{"formula": "orthorhombic Al6Ba2BiSb", "sg": "Amm2, orthorhombic", "xc": "rMS-RPBEl", "DOS within ~0.2 eV of E_F [states/eV per atom]": 0.345}
{"formula": "cubic IrMgRuTi", "sg": "F-43m, cubic", "xc": "mTASK", "DOS within ~0.2 eV of E_F [states/eV per atom]": 0.571, "mean magnitude of the group velocity on the Fermi surface [10⁵ m/s]": 5.446}
{"formula": "rhombohedral Ba2PdRh", "sg": "R3m, rhombohedral", "case": "+1.5% strain applied along the [1-100] axis", "xc": "PBEsol", "DOS within ~0.2 eV of E_F [states/eV per atom]": 0.701, "mean magnitude of the group velocity on the Fermi surface [10⁵ m/s]": 2.568, "total energy per atom referenced to zero strain [meV atom⁻¹]": 1.191, "tension-positive uniaxial stress [GPa]": 0.688}
{"formula": "orthorhombic CGe5Sn2", "sg": "Cmm2, orthorhombic", "case": "biaxially strained by +1.6% in the (100) plane", "xc": "rSCAN", "DOS within ~0.2 eV of E_F [states/eV per atom]": 0.120}